DFT results

hexagonal La2O3 (P-3m1), Ba substituting for La, 1 in 12
functional: MACE-MPA-0 (machine-learned potential)
substitution energy E_sub: 2.92 eV

monoclinic CdSb4 (P21/c, No. 14), (001) surface, film 18.1 angstroms in thickness
functional: RPBE
ionization potential: 4.47 eV

vacancy-ordered double perovskite SnRb2Br6, Cs_Rb, sublattice concentration 1/8
functional: hybrid DFT (HSE06)
remark: doubtful
calculated maximum gap around the Fermi energy: 2.393 eV

orthorhombic W2MoO9 (Cmmm, No. 65)
functional: PBE+U
atomic volume: 15.3 Å³ per atom

cubic Ag3Li (Fm-3m, No. 225)
functional: DFT (PBE)
atomic volume: 17.1 Å³ per atom

hcp Mg (P63/mmc, No. 194), (10-10) surface, film 16.5 angstroms in thickness
functional: DFT (PBEsol)
vacuum work function: 3.68 eV
measured: Mg (P63/mmc): work function = 3.68 eV (polycrystal, photoelectric)

BiSb3SeTe5 (Cm)
functional: PBE+D3(BJ)
lattice parameter a: 7.374 Å
lattice constant b: 4.257 Å
c-axis length: 19.96 Å

cubic CrMnGe2 (Fm-3m, No. 225), (110) surface, film 4.1 angstroms in thickness
functional: DFT (LDA)
avg. NN distance rNN: 2.529 Å
extent of the slab's atomic coordinates along the surface normal: 2.527 Å
shortest interatomic distance d_min: 2.520 Å

Ga2Al3AsSb4 (R3m), (11-20) surface, 4.3 Å film
functional: DFT (PBEsol)
avg. NN distance rNN: 2.555 Å
extent of the slab's atomic coordinates along the surface normal: 2.854 Å
shortest interatomic distance d_min: 2.410 Å

rhombohedral Sb2Se2Te (R-3m, No. 166), ultrathin sheet, 2L
functional: revPBE+D3(BJ)
ionization potential: 4.89 eV

tetragonal Ru2YSi2 (I4/mmm, No. 139), Ce_Y, sublattice concentration 1/5
functional: SevenNet-0 (machine-learned potential)
substitution energy E_sub: 0.14 eV

alpha-SnO (P4/nmm, No. 129), ultrathin sheet, 1 monolayer
functional: PBE+D3(BJ)
ionization potential: 5.39 eV
measured: SnO (P4/nmm): ionisation energy = 4.65 eV (film, p-type, measured in air, photoelectron spectroscopy in air)